DFT results

DFT (r2SCAN) gives PKU-5 (Al4B6O15) (temperature: 300) a κL,c(300 K) from DFT (r2SCAN) + phonon BTE of 22.58 W/(m·K) and a r2SCAN-calculated κph/CLTE at T = 300 K of 3.62 MW/m.
r²SCAN+rVV10 gives Ag2Ti2VO6(PO4) (space group No. 33) (temperature: 300) a κL,c(300 K) from DFT (r2SCAN) + phonon BTE of 1.03 W/(m·K).
r²SCAN+rVV10 predicts that BaGa2Te4 (space group No. 125) (temperature: 300) has a κL,c(300 K) from DFT (r2SCAN) + phonon BTE of 2.83 W/(m·K).
DFT (r2SCAN) gives TaIrSn (space group No. 216) (temperature: 300) a κL,c(300 K) from DFT (r2SCAN) + phonon BTE of 21.47 W/(m·K).